Simulation summary

formula & space group & theory & remark & ΔHf [eV/atom] \\
\hline
Ge3Sn2Se2Te3 & #12 & GGA-PBEsol & - & -0.2 \\
Fe3Pt2PdNi6 & #25 & MACE-MPA-0 (machine-learned potential) & - & -0.1 \\
WHf3S4Se4 & #160 & GGA-PBEsol & - & -1.2 \\
MgAu2CoC & P4/mmm & rev-vdW-DF2 & - & 0.3 \\
Sr4Ca2SnGeS8 & C2/m & mBEEF & doubtful: it includes the strain energy of another functional's geometry & -1.8 \\
SrSc2InGe & I4mm & r²SCAN & - & -0.5 \\
Na2Co2O3F2 & #5 & PBE+U & - & -1.9 \\
C24H10F24N10Ir2 & #2 & DFT-LDA & doubtful: it includes the strain energy of another functional's geometry & -0.9 \\
MnNi3Al2 & #164 & r²SCAN & - & -0.6 \\
Ag2SnSiTe4 & #40 & PET-MAD-S 1.6 (machine-learned potential) & - & 0.0 \\
ZrSeTe & #24 & GGA-PBEsol & - & -0.7 \\
CrTi2MoN4 & #160 & MACE-MPA-0 (machine-learned potential) & - & -1.1 \\
B3Al5As3Sb5 & #160 & HSE & doubtful: it includes the strain energy of another functional's geometry & 0.0 \\
UZr2O6 & #12 & OFR2 & doubtful: it includes the strain energy of another functional's geometry & -3.4 \\
PbGe2F6 & C2/m & OFR2 & doubtful: it includes the strain energy of another functional's geometry & -2.1 \\
BaSbAs & #11 & r²SCAN & - & -0.9 \\
HfGeN2O & #107 & SevenNet-0+D3(BJ) (machine-learned potential) & - & -1.3 \\
Y2CuAgO4 & #187 & MACE-MPA-0 (machine-learned potential) & - & -2.5 \\
UPd2Si2 & #139 & r2SCAN-L & doubtful: it includes the strain energy of another functional's geometry & -0.7 \\
TaSn2S2Se4 & #8 & DFT-LDA & - & -0.5 \\
K2SnSeTe & #11 & optB88-vdW & doubtful: it includes the strain energy of another functional's geometry & -0.9 \\
Hf3Ta4N7 & #12 & DFT-LDA & doubtful: it includes the strain energy of another functional's geometry & -1.7 \\
SnHg5SeTe5 & #6 & r²SCAN & - & -0.1 \\
Mg2LiAlSe4 & I-42m & HSE & - & -1.3 \\